At the r²SCAN+rVV10 level, monoclinic ScIn2Br5 (C2/c, monoclinic) shows a distance between the nearest scandium and bromine atoms of 2.60 Å and a distance between the nearest indium and bromine atoms of 3.08 Å. According to r²SCAN+U+rVV10, trigonal RbSrVBr6 (P-31c, trigonal) has a distance between the nearest vanadium and bromine atoms of 2.56 Å, a distance between the nearest strontium and bromine atoms of 3.03 Å and a distance between the nearest rubidium and bromine atoms of 3.34 Å.